Calculated properties

crystal, symmetry, system, method, remark, result
Y2NiZn, Fm-3m, "(110) surface, 12.1 Å film", LDA, -, density of states within about 0.2 eV of the Fermi level 0.716 states/eV per atom
lanthanum yttrium bismuth telluride (La5YBi2Te4), C2, -, PET-OMAD-S (machine-learned potential), -, volume 32.7 Å³ per atom
In4Al4P7As, Pm, "Ga incorporated on the In sublattice (site 3 of 4), 1 of 8 replaced", r²SCAN, -, substitution energy -0.27 eV
hafnium zirconium carbide (HfZrC), P3m1, "(11-20)-oriented surface, 8.2 Å thick film", r²SCAN, -, work function 3.16 eV
scandium selenide (Sc2Se), P6_3/mmc, "Cl incorporated on the Se sublattice, 1 of 8 replaced", r²SCAN, -, lattice constant a 3.568 Å; lattice constant c 12.31 Å; mean distance from the doped site to its 6 nearest neighbours 2.773 Å; change in volume per atom -1.174 %
Hf4MnFe3 intermetallic, P4/mmm, -, PET-OMat-S (machine-learned potential), -, formation energy -0.30 eV per atom
lanthanum palladium copper germanide (La2PdCuGe2), P-6m2, "(11-20)-oriented surface, 8.6 Å thick film", LDA, -, work function 4.01 eV
strontium manganese iron oxide (Sr3MnFeO7), I4mm, -, PBEsol, doubtful, spin polarisation near the Fermi level -29.99 %